DFT results

LDA predicts that YTaSe₂S₄ in No. 6 (remark: doubtful: it includes the strain energy of another functional's geometry) has an energy of mixing from YTaS6 and YTaSe6 in the Pm structure of 13.95 meV/atom.